Simulation summary

Crystal  Case  Functional  Remark  Intrinsic domain-wall motion barrier (no defect) for the same wall area [eV]
yttrium substituted on the hafnium site at the 180° domain wall on (110) in ferroelectric Pca2_1 Hf<sub>0.5</sub>Zr<sub>0.5</sub>O<sub>2</sub>  with the tetragonal pattern reversed and the polar layers in register, cations ordered in planes that alternate along c, charge -1, defect at (0, 0, 0) of the non-polar parent's cell, one defect per 74 Å² of wall, wall moving with oxygen crossing the cation plane  LDA on r2SCAN+rVV10 geometries  not checked against measurements; depends on the cell's width  0.257
Al in place of Hf paired with a vacancy of O at the 180° domain wall on (010) in polar orthorhombic (Pca21) HfO2  with the tetragonal pattern kept and the polar layers in register, charge +1, defect at (0, 0, 0) and (0.25, -0.25, -0.25) of the non-polar parent's cell, 3-fold O site, one defect per 53 Å² of wall, wall moving with oxygen staying in its cation tetrahedron  r2SCAN on r2SCAN+rVV10 geometries  not checked against measurements  0.282